First-principles data

C15 ScIr2 (Fd-3m), Lu substituting for Sc, 1 in 8 | vdW-DF (remark: doubtful: it includes the strain energy of another functional's geometry) | energy of substitution: -0.4 eV
ordered In0.625Al0.375P0.875As0.125 (R3m), Sb substitutional on P (SbP) (site 6 of 7), 1 out of 28 | HSE | calculated largest gap near EF: 1.301 eV | calculated energy gap between occupied and unoccupied states: 1.301 eV
(10-10)-oriented intermetallic Sc3RuAl3Sn2 surface (P-62m), film thickness 18.0 Å | GGA-PBEsol | density of states within about 0.2 eV of the Fermi energy: 0.474 states/eV per atom
ordered HfS0.25Se0.75Te (Pm), Sc substitutional on Hf (ScHf) (site 3 of 4), 1 out of 8 | optB88-vdW (remark: doubtful: it includes the strain energy of another functional's geometry) | energy of substitution: -0.5 eV
CuH6N2Br (C2/c), Te substitutional on Br (TeBr), 25% Te doping | DFT-LDA | net spin magnetization integrated over the cell: 0.972 μB | highest spin magnetic moment among all atomic sites: 0.212 μB
intermetallic Ta4Mo3 (R-3m) | rMS-RPBEl | density of states within about 0.4 eV of the Fermi energy: 0.788 states/eV per atom
(10-10)-oriented intermetallic Zr6RuIn surface (R-3), film thickness 9.3 Å | optB88-vdW | WF: 3.9 eV
Ge (P43212), (100) surface, 14.8 Å film, hydrogen-capped | HSE | calculated minimum direct band gap: 1.536 eV